Calculations on gaseous VCl3I (name: trichloroiodovanadium) with binary-encounter-Bethe (BEB) theory on G0W0 levels//ωB97X-D3(BJ) (remark: not checked against measurements) yield a total electron-impact ionization cross section Q_ion(10 eV) of 0.0217 Å², a total electron-impact ionization cross section Q_ion(12 eV) of 0.661 Å², a total electron-impact ionization cross section Q_ion(15 eV) of 3.31 Å², a total electron-impact ionization cross section Q_ion(20 eV) of 7.93 Å², a total electron-impact ionization cross section Q_ion(30 eV) of 13.7 Å² and a total electron-impact ionization cross section Q_ion(50 eV) of 17.9 Å².

Calculations on Y transport along the (10-12)/[1-210] symmetric tilt grain boundary in hexagonal close-packed Ru with RPBE (remark: the same calculation in r2SCAN missed its lab check) yield a substitutional yttrium energy relative to the most stable yttrium state there of 0.00 eV and an energy of the Y–vacancy complex on Ru sites above the most stable Y configuration there of 0.86 eV.